| Formula | Symmetry | System | Method | Remark | Surface energy σ [J m⁻²] |
|---|---|---|---|---|---|
| CuMgCa (100) | Pbcm, No. 57 | 11.4 Å thick layer | vdW-DF2 | doubtful: it includes the strain energy of another functional's geometry | 0.8 |
| GdBaO2 (11-20) | R-3m, No. 166 | 5.3 Å thick layer | HSE06 | doubtful: it includes the strain energy of another functional's geometry | 0.9 |
| Ti5Ge (010) | Cmmm, No. 65 | 6.4 Å thick layer | HSE06 | doubtful: it includes the strain energy of another functional's geometry | 2.3 |
| In2Au6Pd (001) | C2/m, No. 12 | 8.0 Å thick layer | HSE06 | doubtful: it includes the strain energy of another functional's geometry | 1.0 |
| Al2Pt5Mg (100) | I4/mmm, No. 139 | 10.0 Å thick layer | MACE-MPA-0 (machine-learned potential) | - | 1.5 |
| CrTi2 (101) | I4/mmm, No. 139 | 11.6 Å thick layer | LDA | doubtful: it includes the strain energy of another functional's geometry | 2.7 |
| AlCd2AgS4 (100) | I-42m, No. 121 | 8.6 Å thick layer | PBEsol | - | 0.7 |
| CuCs5Sb2 (11-20) | R-3m, No. 166 | 12.7 Å thick layer | LDA | doubtful: it includes the strain energy of another functional's geometry | 0.3 |
| Ge5S2SeTe2 (010) | Cm, No. 8 | 7.9 Å thick layer | HSE06 | doubtful: it includes the strain energy of another functional's geometry | 0.1 |
| In3Sc2La (101) | P4/mmm, No. 123 | 10.3 Å thick layer | LDA | doubtful: it includes the strain energy of another functional's geometry | 1.3 |
| Mg2CaS3 (010) | Immm, No. 71 | 5.4 Å thick layer | PBEsol | - | 0.4 |
| AlPt2MgCa (100) | I-4m2, No. 119 | 8.2 Å thick layer | PET-OMat-S (machine-learned potential) | - | 1.0 |
| In4SbTe3 (100) | I4/mmm, No. 139 | 15.3 Å thick layer | r2SCAN | - | 0.3 |
| CrCeS3 (010) | Pnma, No. 62 | 7.4 Å thick layer | rVV10 | doubtful: it includes the strain energy of another functional's geometry | 1.0 |
| MnPt3Cu | Cmcm | (110) surface, 7.6 Å film | HSE06 | not the ground state; doubtful: it includes the strain energy of another functional's geometry | 2.0 |
| MoWTa2 (110) | P4/mmm, No. 123 | 9.1 Å thick layer | WC | doubtful: it includes the strain energy of another functional's geometry | 3.2 |